Computed values

Task: estimate the r²SCAN result for intermetallic Zr2AgGa3 in Cm.
Answer: Vzz(Ag) 4.56 ×10²¹ V/m² and Ag quadrupolar asymmetry parameter ηQ 0.62

Task: estimate the r²SCAN+rVV10 result for C16H16N2O4Se in C2/c.
Answer: Vzz(N) -7.29 ×10²¹ V/m², N quadrupolar asymmetry parameter ηQ 0.15, N quadrupolar coupling magnitude 3.61 MHz, N NQR frequency ν_NQR (highest line) 2.84 MHz, Vzz(Se) -62.4 ×10²¹ V/m² and Se quadrupolar asymmetry parameter ηQ 0.44

Task: estimate the r²SCAN+rVV10 result for Ba2Ca3Sb4 (barium calcium antimonide) in P21/c.
Answer: Vzz(Ba) 3.80 ×10²¹ V/m², Ba quadrupolar asymmetry parameter ηQ 0.54, Ba quadrupolar coupling magnitude 21.7 MHz and Ba NQR frequency ν_NQR (highest line) 11.4 MHz

Q: What does r²SCAN give for Ce2S3F in Ibam?
A: The Vzz(F) is 4.71 ×10²¹ V/m² and the F quadrupolar asymmetry parameter ηQ is 0.11.

Q: What does r²SCAN give for CaRh2O4 (calcium rhodium oxide) in Fd-3m?
A: The Vzz(Ca) is 0.00 ×10²¹ V/m², the Vzz(Rh) is -1.26 ×10²¹ V/m², the Rh quadrupolar asymmetry parameter ηQ is 0.00, the Vzz(O) is -5.66 ×10²¹ V/m², the O quadrupolar asymmetry parameter ηQ is 0.00 and the O quadrupolar coupling magnitude is 3.51 MHz.

Q: What does r²SCAN give for Sr2LaSbO6 in R-3?
A: The Vzz(O) is 6.56 ×10²¹ V/m², the O quadrupolar asymmetry parameter ηQ is 0.36, the O quadrupolar coupling magnitude is 4.06 MHz and the O NQR frequency ν_NQR (highest line) is 1.19 MHz.

Task: estimate the r²SCAN result for La2Y2In3 in Cmmm.
Answer: Vzz(La) -9.02 ×10²¹ V/m², La quadrupolar asymmetry parameter ηQ 0.35, La quadrupolar coupling magnitude 44.9 MHz, La NQR frequency ν_NQR (highest line) 9.51 MHz, Vzz(Y) 0.10 ×10²¹ V/m² and Y quadrupolar asymmetry parameter ηQ 0.25

Q: What does r²SCAN give for intermetallic Mn2Pd2PtCu2 in C2/m?
A: The Vzz(Mn) is 1.76 ×10²¹ V/m², the Mn quadrupolar asymmetry parameter ηQ is 0.77, the Mn quadrupolar coupling magnitude is 14.0 MHz, the Mn NQR frequency ν_NQR (highest line) is 3.85 MHz, the Vzz(Pd) is 2.84 ×10²¹ V/m² and the Pd quadrupolar asymmetry parameter ηQ is 0.33.

Task: estimate the r²SCAN result for K2CdZnF6 (potassium cadmium zinc fluoride) in Fm-3m.
Answer: Vzz(K) 0.00 ×10²¹ V/m², Vzz(Cd) 0.00 ×10²¹ V/m², Vzz(Zn) 0.00 ×10²¹ V/m², Vzz(F) 8.30 ×10²¹ V/m² and F quadrupolar asymmetry parameter ηQ 0.00

Q: What does r²SCAN+rVV10 give for RbKZn2As2 (rubidium potassium zinc arsenide) in P-3m1?
A: The Vzz(As) is -5.84 ×10²¹ V/m², the As quadrupolar asymmetry parameter ηQ is 0.00, the As quadrupolar coupling magnitude is 43.9 MHz and the As NQR frequency ν_NQR (highest line) is 22.0 MHz.

Task: estimate the r²SCAN+U result for K(UO2)2(C2O4)2(OH)·2H2O in P21/m.
Answer: Vzz(K) 0.86 ×10²¹ V/m², K quadrupolar asymmetry parameter ηQ 0.85, K quadrupolar coupling magnitude 1.25 MHz, K NQR frequency ν_NQR (highest line) 0.696 MHz, Vzz(U) 110 ×10²¹ V/m² and U quadrupolar asymmetry parameter ηQ 0.12

Task: estimate the r²SCAN+U result for NaCoGaF6 (sodium cobalt gallium fluoride) in P-31c.
Answer: Vzz(Na) -0.08 ×10²¹ V/m², Na quadrupolar asymmetry parameter ηQ 0.00, Na quadrupolar coupling magnitude 0.202 MHz, Na NQR frequency ν_NQR (highest line) 0.101 MHz, Vzz(Co) 9.66 ×10²¹ V/m² and Co quadrupolar asymmetry parameter ηQ 0.00

Q: What does r²SCAN+U+rVV10 give for CaAgMoCl6 (calcium silver molybdenum chloride) in P-31c?
A: The Vzz(Mo) is -0.27 ×10²¹ V/m², the Mo quadrupolar asymmetry parameter ηQ is 0.00, the Mo quadrupolar coupling magnitude is 0.142 MHz, the Mo NQR frequency ν_NQR (highest line) is 0.042 MHz, the Vzz(Cl) is 11.1 ×10²¹ V/m² and the Cl quadrupolar asymmetry parameter ηQ is 0.68.

Task: estimate the r²SCAN result for LaCuAlSi2 (lanthanum copper aluminum silicide) in I-4m2.
Answer: Vzz(Si) 3.59 ×10²¹ V/m² and Si quadrupolar asymmetry parameter ηQ 0.07

Task: estimate the r²SCAN result for intermetallic Ta2Ni9Sn in P4/mmm.
Answer: Vzz(Ta) 0.67 ×10²¹ V/m², Ta quadrupolar asymmetry parameter ηQ 0.00, Ta quadrupolar coupling magnitude 51.5 MHz, Ta NQR frequency ν_NQR (highest line) 11.0 MHz, Vzz(Sn) 0.59 ×10²¹ V/m² and Sn quadrupolar asymmetry parameter ηQ 0.00

Task: estimate the r²SCAN result for intermetallic YMg2Al2 in I4/mmm.
Answer: Vzz(Y) 4.35 ×10²¹ V/m², Y quadrupolar asymmetry parameter ηQ 0.00, Vzz(Mg) -0.58 ×10²¹ V/m², Mg quadrupolar asymmetry parameter ηQ 0.00, Mg quadrupolar coupling magnitude 2.80 MHz and Mg NQR frequency ν_NQR (highest line) 0.841 MHz

Q: What does r²SCAN give for ScTiSb in P4/nmm?
A: The Vzz(Sc) is -2.38 ×10²¹ V/m², the Sc quadrupolar asymmetry parameter ηQ is 0.01, the Sc quadrupolar coupling magnitude is 12.6 MHz, the Sc NQR frequency ν_NQR (highest line) is 2.71 MHz, the Vzz(Ti) is 1.44 ×10²¹ V/m² and the Ti quadrupolar asymmetry parameter ηQ is 0.07.

Q: What does r²SCAN give for NbFeB3 (niobium iron boride) in Cmcm?
A: The Vzz(Nb) is 4.77 ×10²¹ V/m², the Nb quadrupolar asymmetry parameter ηQ is 0.82, the Nb quadrupolar coupling magnitude is 36.9 MHz, the Nb NQR frequency ν_NQR (highest line) is 5.80 MHz, the Vzz(Fe) is -5.55 ×10²¹ V/m² and the Fe quadrupolar asymmetry parameter ηQ is 0.57.

Task: estimate the r²SCAN result for intermetallic MgTiRh in P4/nmm.
Answer: Vzz(Mg) 0.46 ×10²¹ V/m², Mg quadrupolar asymmetry parameter ηQ 0.00, Mg quadrupolar coupling magnitude 2.19 MHz, Mg NQR frequency ν_NQR (highest line) 0.657 MHz, Vzz(Ti) 2.06 ×10²¹ V/m² and Ti quadrupolar asymmetry parameter ηQ 0.00

Q: What does r²SCAN give for K2AgClF6 in P-1?
A: The Vzz(K) is -1.29 ×10²¹ V/m², the K quadrupolar asymmetry parameter ηQ is 0.88, the K quadrupolar coupling magnitude is 1.88 MHz, the K NQR frequency ν_NQR (highest line) is 1.05 MHz, the Vzz(Ag) is -22.7 ×10²¹ V/m² and the Ag quadrupolar asymmetry parameter ηQ is 0.01.

Task: estimate the r²SCAN result for ScNiC2 (scandium nickel carbide) in P4/nmm.
Answer: Vzz(Sc) -0.63 ×10²¹ V/m², Sc quadrupolar asymmetry parameter ηQ 0.00, Sc quadrupolar coupling magnitude 3.34 MHz, Sc NQR frequency ν_NQR (highest line) 0.715 MHz, Vzz(Ni) 0.92 ×10²¹ V/m² and Ni quadrupolar asymmetry parameter ηQ 0.00

Q: What does r²SCAN give for CsPaH2F8 in P-3?
A: The Vzz(Cs) is 5.42 ×10²¹ V/m², the Cs quadrupolar asymmetry parameter ηQ is 0.00, the Cs quadrupolar coupling magnitude is 0.450 MHz, the Cs NQR frequency ν_NQR (highest line) is 0.096 MHz, the Vzz(Pa) is -29.3 ×10²¹ V/m² and the Pa quadrupolar asymmetry parameter ηQ is 0.00.

Task: estimate the r²SCAN+U result for Mg2FeTa2O8 (magnesium iron tantalum oxide) in C2/c.
Answer: Vzz(Ta) 16.1 ×10²¹ V/m², Ta quadrupolar asymmetry parameter ηQ 0.39, Ta quadrupolar coupling magnitude 1231 MHz and Ta NQR frequency ν_NQR (highest line) 260 MHz

Q: What does r²SCAN+rVV10 give for La2NI2Br in C2/m?
A: The Vzz(N) is 1.82 ×10²¹ V/m², the N quadrupolar asymmetry parameter ηQ is 0.21, the N quadrupolar coupling magnitude is 0.898 MHz, the N NQR frequency ν_NQR (highest line) is 0.720 MHz, the Vzz(Br) is 7.40 ×10²¹ V/m² and the Br quadrupolar asymmetry parameter ηQ is 0.10.

Task: estimate the r²SCAN result for Ca3Cu2Zn2Si4 (calcium copper zinc silicide) in Immm.
Answer: Vzz(Cu) -0.37 ×10²¹ V/m², Cu quadrupolar asymmetry parameter ηQ 0.13, Cu quadrupolar coupling magnitude 1.99 MHz, Cu NQR frequency ν_NQR (highest line) 0.997 MHz, Vzz(Zn) 9.15 ×10²¹ V/m² and Zn quadrupolar asymmetry parameter ηQ 0.10

Task: estimate the r²SCAN result for intermetallic Ba3ZnGa3 in C2/m.
Answer: Vzz(Zn) -3.25 ×10²¹ V/m², Zn quadrupolar asymmetry parameter ηQ 0.66, Zn quadrupolar coupling magnitude 9.59 MHz and Zn NQR frequency ν_NQR (highest line) 2.69 MHz

Q: What does r²SCAN give for MnAlPa2O8 in C2/m?
A: The Vzz(Mn) is 6.46 ×10²¹ V/m², the Mn quadrupolar asymmetry parameter ηQ is 0.58, the Mn quadrupolar coupling magnitude is 51.5 MHz, the Mn NQR frequency ν_NQR (highest line) is 14.6 MHz, the Vzz(Al) is 5.69 ×10²¹ V/m² and the Al quadrupolar asymmetry parameter ηQ is 0.04.

Task: estimate the r²SCAN+U+rVV10 result for CsPbFe2Cl8 (cesium lead iron chloride) in P-1.
Answer: Vzz(Cs) 7.17 ×10²¹ V/m², Cs quadrupolar asymmetry parameter ηQ 0.85, Cs quadrupolar coupling magnitude 0.595 MHz, Cs NQR frequency ν_NQR (highest line) 0.118 MHz, Vzz(Pb) 8.00 ×10²¹ V/m² and Pb quadrupolar asymmetry parameter ηQ 0.94

Q: What does r²SCAN give for Sr2Ag2Ge (strontium silver germanide) in C2/c?
A: The Vzz(Ge) is 3.44 ×10²¹ V/m², the Ge quadrupolar asymmetry parameter ηQ is 0.72, the Ge quadrupolar coupling magnitude is 16.3 MHz and the Ge NQR frequency ν_NQR (highest line) is 2.60 MHz.

Q: What does r²SCAN+rVV10 give for InF4 (indium fluoride) in C2/m?
A: The Vzz(In) is 4.40 ×10²¹ V/m², the In quadrupolar asymmetry parameter ηQ is 0.28, the In quadrupolar coupling magnitude is 82.2 MHz and the In NQR frequency ν_NQR (highest line) is 13.6 MHz.

Task: estimate the r²SCAN result for intermetallic CaPd4Zn8 in I4/mmm.
Answer: Vzz(Ca) 1.86 ×10²¹ V/m², Ca quadrupolar asymmetry parameter ηQ 0.00, Ca quadrupolar coupling magnitude 1.84 MHz, Ca NQR frequency ν_NQR (highest line) 0.394 MHz, Vzz(Pd) -7.35 ×10²¹ V/m² and Pd quadrupolar asymmetry parameter ηQ 0.06

Task: estimate the r²SCAN+rVV10 result for C16H16N4O in P-1.
Answer: Vzz(O) 20.7 ×10²¹ V/m², O quadrupolar asymmetry parameter ηQ 0.79, O quadrupolar coupling magnitude 12.8 MHz and O NQR frequency ν_NQR (highest line) 3.51 MHz